Calculated properties

1. gas-phase reaction LaCl2(NHtBu) → LaCl2 + NHtBu: PBE0-D3(BJ) interatomic distance from lanthanum to the nitrogen atom of the leaving ligand in the reactant 2.206 Å, total Wiberg-Mayer bond order to the dissociating ligand 1.16, relaxed force constant of the bond that breaks 211 N/m, q_Bader(LG), reactant (LG = leaving group) -0.59 e, electronic dissociation energy to unrelaxed fragments 399 kJ mol⁻¹
2. gas-phase reaction LaCl2(NCO) → LaCl2 + NCO: PBE0-D3(BJ) interatomic distance from lanthanum to the nitrogen atom of the leaving ligand in the reactant 2.258 Å, total Wiberg-Mayer bond order to the dissociating ligand 0.84, relaxed force constant of the bond that breaks 194 N/m, q_Bader(LG), reactant (LG = leaving group) -0.73 e, electronic dissociation energy to unrelaxed fragments 512 kJ mol⁻¹
3. gas-phase reaction La(NHMe)3 → La(NHMe)2 + NHMe: PBE0-D3(BJ) interatomic distance from lanthanum to the nitrogen atom of the leaving ligand in the reactant 2.270 Å, total Wiberg-Mayer bond order to the dissociating ligand 1.01, relaxed force constant of the bond that breaks 186 N/m, q_Bader(LG), reactant (LG = leaving group) -0.67 e, electronic dissociation energy to unrelaxed fragments 361 kJ mol⁻¹